Simulation summary

triclinic BaO20Ti10 [P-1, #2]; r²SCAN+U; heat of formation -3.3 eV atom⁻¹
hexagonal As7Er2Ni12 [P-6, #174]; r²SCAN; optical absorption per unit volume of a small spherical particle in water between 400 and 700 nm 18 μm²/μm³; optical absorption per unit volume of a small spherical particle in water between 700 and 1350 nm 6.3 μm²/μm³
tetragonal Ag2CaLa [P4/mmm, #123]; r²SCAN; average QTAIM atomic volume of Ca 15.4 Å3; average QTAIM atomic volume of La 24.6 Å3; average QTAIM atomic volume of Ag 32.8 Å3
orthorhombic CNb2 [Pbcn, #60]; r²SCAN; plasma energy ħω_p 2.65 eV; Fermi velocity vF (rms) 3.18 ×10⁵ m/s; λ × ρ0 23.8 ×10⁻¹⁶ Ω m²; ωp,min 2.39 eV; plasma frequency along the direction where it is highest 2.84 eV; ρλ product along the best axis 21.2 ×10⁻¹⁶ Ω m²